Computed values

| Crystal | Space group | System | Functional | Remark | Result |
|---|---|---|---|---|---|
| MgV4O5 | I4/mmm | gap: HSE06, wavelength: 589, thickness: 500 | r2SCAN with independent particles and HSE06's gap, where absorption reaches 1 per μm | by direct transitions alone, 0.34 eV above the indirect gap | photon energy at which the absorption coefficient reaches 1 μm⁻¹ 3.25 eV |
| BeTe2 | P-421m, no. 113 | - | rVV10 | - | volume 28.9 Å3/atom |